Simulation summary

| compound | space group | case | functional | remark | result | measured |
|---|---|---|---|---|---|---|
| Co2HfSi2 | I4/mmm | +3% biaxial strain in the (100) plane, other dimensions held | HSE06 | - | D(E) averaged from about 0.2 eV below to about 0.2 eV above EF 0.301 states/eV per atom; strain energy 33.26 meV atom⁻¹; average in-plane stress (σxx + σyy)/2 (tensile > 0) 12.88 GPa | - |
| KAlS2 | R-3m | - | SOGGA | - | elastic constant C13 29.19 GPa; elastic constant C33 116.6 GPa; elastic constant C44 33.56 GPa; Voigt-Reuss-Hill Poisson ratio ν_VRH 0.249; longitudinal sound speed in the polycrystalline material 6.340 km s⁻¹; polycrystalline shear wave velocity 3.666 km s⁻¹ | - |
| BaSrPdMg | R3m | - | PBEsol | - | bulk modulus K 19 GPa | - |
| Au6LiAg | Cmmm | +1.5% uniaxial strain along [010], other dimensions held | r²SCAN | without LO-TO splitting | top zone-centre optical mode 262 cm⁻¹ | - |
| TiHf2V | F-43m | - | PBEsol+SOC | - | magnetic moment per atom 0.27 μB per atom | - |
| BN | F-43m | +0.75% shear strain between [110] and [001] | non-SCC DFTB (tight binding) | - | strain energy 0.350 meV atom⁻¹; shearing stress 2.358 GPa | - |
| BaCuPF | P4/nmm | - | WC | - | D(E) averaged from about 0.2 eV below to about 0.2 eV above EF 0.337 states/eV per atom | - |
| delafossite CuYO2 | R-3m, No. 166 | - | DD-r²SCANH | - | calculated VBM–CBM gap 4.48 eV | CuYO2 (phase not stated): optical gap 3.5 eV |
| monoclinic Ir2Rh2Cu intermetallic | Cm, No. 8 | - | r²SCAN+SOC | - | calculated VBM–CBM gap 0.00 eV | - |
| Y3AlAs4 | R3m | - | SevenNet-0 (machine-learned potential) | - | Hill shear modulus 12.38 GPa; Hill Young's modulus EH 34.43 GPa; elastic constant C11 71.05 GPa; elastic constant C12 39.59 GPa; elastic constant C13 41.55 GPa; elastic constant C33 84.27 GPa | - |
| rhombohedral calcium scandium titanium oxide CaSc2TiO6 | R-3, No. 148 | - | r²SCAN | - | ρ_calc 3.452 g/cm3; mean nearest-neighbor separation 2.033 Å; unit cell dimension a 5.292 Å; c lattice constant 16.30 Å; ⟨dNN⟩ (Ti site, 6-fold coordination) 1.981 Å | - |
| rhombohedral Zn2Cd3Se2Te3 | R3m, No. 160 | - | PET-OMAD-S (machine-learned potential) | - | lowest zone-centre optic mode frequency (negative when imaginary) 24.40 cm⁻¹; direction-averaged lattice contribution to the thermal conductivity at 300 K 2.450 W/(m K); in-plane (⊥ c) lattice thermal conductivity at 300 K 2.600 W/(m K); κl,avg (300 K, no isotope scattering) 2.479 W/(m K) | - |